## gas-phase dissociative electron attachment e⁻ + La(OEt)3 → La(OEt)2⁻ + OEt
B2GP-PLYP-D3(BJ)//ωB97X-D3(BJ) results
remark: not checked against measurements; a structure keeps a stray imaginary mode
thermochemical threshold at 0 K: 3.98 eV